Simulation summary

With SCAN, we obtain for monoclinic Al₂Ga₄P₃As₃ [Cm] a hole conductivity effective mass (directional harmonic mean) of 0.224 mₑ. With PBEsol, we obtain for monoclinic ordered BeCd₀.₅Zn₀.₅Te₁.₅Se₀.₅ [Cm] a hole conductivity effective mass (directional harmonic mean) of 0.252 mₑ, an isotropic shear modulus μ (Hill approximation) of 28.16 GPa, a Hill Young's modulus E_H of 72.24 GPa, a maximum zone-centre phonon frequency ω_max of the modelled cell of 494.1 cm⁻¹ and a mixing energy relative to Be₂CdZnTe₄ and Be₂CdZnSe₄ in the Cm structure of -5.803 meV atom⁻¹. With LDA, we obtain for orthorhombic NbScN₂Br₂ [Pmm2] (remark: doubtful) a hole conductivity effective mass (directional harmonic mean) of 0.408 mₑ. Calculations on rhombohedral TiHfAlCuO₆ [R3] with PBE (remark: doubtful) yield a hole conductivity effective mass (directional harmonic mean) of 4.282 mₑ. With r²SCAN, we obtain for an atomically thin sheet of monoclinic InSe (1 layer thick) a hole conductivity effective mass (directional harmonic mean) of 0.630 mₑ. Calculations on tetragonal ordered Cs₀.₅K₀.₅F [P4/mmm] with WC (remark: doubtful) yield a hole conductivity effective mass (directional harmonic mean) of 1.565 mₑ. With PBE, we obtain for orthorhombic HfSiO₄ [Pmmm] a hole conductivity effective mass (directional harmonic mean) of 2.407 mₑ and a maximum zone-centre phonon frequency ω_max of the modelled cell of 925.2 cm⁻¹. Calculations on Y2TaNbO8 [P2] with SCAN yield a hole conductivity effective mass (directional harmonic mean) of 1.808 mₑ. Calculations on triclinic Ge₂SiCN₄O₂ [P1] with PBE yield a hole conductivity effective mass (directional harmonic mean) of 1.552 mₑ. With revPBE, we obtain for Al4PAs3 [Pm] a hole conductivity effective mass (directional harmonic mean) of 0.325 mₑ. With rVV10, we obtain for an atomically thin sheet of monoclinic MoSTe [Cm] (2L) a hole conductivity effective mass (directional harmonic mean) of 2.344 mₑ. Calculations on an atomically thin sheet of hexagonal ordered In₀.₅Ga₀.₅Se [P6₃mc] (1 layer thick) with optB88-vdW (remark: doubtful) yield a hole conductivity effective mass (directional harmonic mean) of 3.111 mₑ.